{"formula": "Bi2 Pt1 Se1", "sg": "R-3m", "case": "chlorine substituting for selenium, 1 out of 7", "xc": "PBEsol", "remark": "doubtful", "substitution energy E_sub [eV]": -0.78}
{"formula": "Fr1 N2 V1", "sg": "Fd-3m", "case": "tantalum substituting for vanadium, 1 out of 8", "xc": "r2SCAN", "substitution energy E_sub [eV]": -0.65}
{"formula": "La2 Mn1 Pt4 Si3", "sg": "P-4m2", "case": "cobalt substituting for manganese, 1 out of 4", "xc": "BEEF-vdW", "remark": "not the ground state; doubtful: it includes the strain energy of another functional's geometry", "substitution energy E_sub [eV]": 0.23}
{"formula": "Al4 Nb2 Y1", "sg": "I4/mmm", "case": "tungsten substituting for niobium, 1 out of 8", "xc": "PBEsol", "substitution energy E_sub [eV]": 0.41}
{"formula": "Au2 Cu3", "sg": "P4/m", "case": "platinum substituting for gold, 1 out of 12", "xc": "PBEsol", "substitution energy E_sub [eV]": -0.36}
{"formula": "Hf3 S3 Se2 Te1", "sg": "P3m1", "case": "bromine substituting for tellurium, 1 out of 4", "xc": "r2SCAN+D3(BJ)", "substitution energy E_sub [eV]": -0.88}
{"formula": "γ-TaNO", "case": "germanium substituting for tantalum (next to 3 N and 3 O), 1 out of 12", "xc": "PBEsol", "remark": "doubtful: it relaxed to a cell whose proportions differ from the given one's by over 8%", "substitution energy E_sub [eV]": 5.82}
{"formula": "C2 Nb1 Ta1 V1", "sg": "R3m", "case": "phosphorus substituting for carbon (next to 3 Ta and 3 V), 1 out of 14", "xc": "PET-OMat-S (machine-learned potential)", "substitution energy E_sub [eV]": 1.24}
{"formula": "Ge1 Na2 S3", "sg": "P2_1/c", "case": "tellurium substituting for sulfur (5-fold site), 1 out of 12", "xc": "MACE-MPA-0+D3(BJ) (machine-learned potential)", "substitution energy E_sub [eV]": 1.08}
{"formula": "F5 Sr1 Y1", "sg": "C2/c", "case": "hydrogen substituting for fluorine (2-fold site), 1 out of 20", "xc": "HSE06", "substitution energy E_sub [eV]": 5.19}
{"formula": "B1 P1 Se4", "sg": "P222", "case": "arsenic substituting for selenium (site 1 of 2), 1 out of 32", "xc": "rVV10", "remark": "doubtful: the cell isn't fully relaxed", "substitution energy E_sub [eV]": 0.85}
{"formula": "In1 Zr3", "sg": "P6_3/mmc", "case": "cadmium substituting for indium (site 2 of 2), 1 out of 8", "xc": "HSE06", "remark": "doubtful: it includes the strain energy of another functional's geometry", "substitution energy E_sub [eV]": 0.85}
{"formula": "PtPd2Ge4", "sg": "R-3m", "case": "Ni substituting for Pt, 1 in 4", "xc": "r2SCAN", "substitution energy E_sub [eV]": 0.77}
{"formula": "cristobalite-type PNO", "sg": "I2_12_12_1", "case": "silicon substituting for phosphorus, 1 out of 12", "xc": "PBEsol", "substitution energy E_sub [eV]": 0.05}
{"formula": "Ge4 Ni3 Pd1 Sr2", "sg": "C222", "case": "aluminum substituting for germanium (site 1 of 3), 1 out of 12", "xc": "HSE06", "substitution energy E_sub [eV]": 0.03}
{"formula": "Ca1 Cl2 Cs2 I2", "sg": "I4/mmm", "case": "selenium substituting for iodine, 1 out of 10", "xc": "PBEsol", "substitution energy E_sub [eV]": 2.62}
{"formula": "stannite copper cadmium tin sulphide", "case": "silicon substituting for sulfur, 1 out of 16", "xc": "HSE06", "substitution energy E_sub [eV]": 3.45}
{"formula": "Co3Al", "sg": "Fm-3m", "case": "Cu substituting for Co (next to 4 Al and 4 Co), 1 in 24", "xc": "r2SCAN+rVV10", "substitution energy E_sub [eV]": 0.49}
{"formula": "zinc-blende GaAs", "sg": "F-43m", "case": "Cu substituting for Ga, 1 in 16", "xc": "r2SCAN+D3(BJ)-ATM", "substitution energy E_sub [eV]": 2.00}
{"formula": "lithium niobate-type zinc metagermanate", "case": "silicon substituting for zinc, 1 out of 8", "xc": "r2SCAN+rVV10", "remark": "doubtful: it includes the strain energy of another functional's geometry", "substitution energy E_sub [eV]": 0.05}
{"formula": "thortveitite-type scandium digermanate", "case": "bismuth substituting for germanium, 1 out of 6", "xc": "PBEsol", "substitution energy E_sub [eV]": 3.96}
{"formula": "As1 C2 Sn1 Zr4", "sg": "P-6m2", "case": "silicon substituting for arsenic, 1 out of 4", "xc": "MACE-MPA-0 (machine-learned potential)", "substitution energy E_sub [eV]": 1.11}
{"formula": "Au1 La1 Y1 Zn1", "sg": "F-43m", "case": "copper substituting for gold, 1 out of 8", "xc": "r2SCAN", "substitution energy E_sub [eV]": 1.39}
{"formula": "LiNb3O8 (lithium triniobate)", "sg": "Cm", "case": "sodium substituting for lithium, 1 out of 4", "xc": "PBEsol", "substitution energy E_sub [eV]": 0.56}
{"formula": "TiMoC", "sg": "R3m", "case": "Ta substituting for Mo (site 2 of 2), 1 in 8", "xc": "MS-PBEl", "remark": "doubtful: it includes the strain energy of another functional's geometry", "substitution energy E_sub [eV]": -0.36}
{"formula": "β-Ti3Au", "sg": "Pm-3n", "case": "Pb substituting for Au, 1 in 8", "xc": "PBEsol", "substitution energy E_sub [eV]": 1.00}
{"formula": "S4 Te2 W3", "sg": "Cm", "case": "vanadium substituting for tungsten (next to 5 S and 1 Te), 1 out of 9", "xc": "optB88-vdW", "remark": "doubtful: it includes the strain energy of another functional's geometry", "substitution energy E_sub [eV]": -0.49}
{"formula": "In9 La1 Y2", "sg": "P4/mmm", "case": "tantalum substituting for yttrium, 1 out of 4", "xc": "optB88-vdW", "remark": "doubtful: it includes the strain energy of another functional's geometry", "substitution energy E_sub [eV]": 3.39}
{"formula": "LiInSe2 (lithium selenoindate)", "sg": "I4_1/amd", "case": "antimony substituting for selenium, 1 out of 16", "xc": "PET-MAD-S 1.6 (machine-learned potential)", "substitution energy E_sub [eV]": 2.48}
{"formula": "MnCo2Al", "sg": "Fm-3m", "case": "Bi substituting for Mn, 1 in 8", "xc": "MACE-MPA-0 (machine-learned potential)", "substitution energy E_sub [eV]": 2.55}
{"formula": "Cu2 Hg1 S4 Si1", "sg": "Pmn2_1", "case": "tellurium substituting for copper, 1 out of 8", "xc": "PBEsol", "substitution energy E_sub [eV]": 2.42}
{"formula": "Cr1 Mo2 N2 Ta1", "sg": "P4mm", "case": "niobium substituting for tantalum, 1 out of 4", "xc": "PET-OMat-S (machine-learned potential)", "substitution energy E_sub [eV]": 0.24}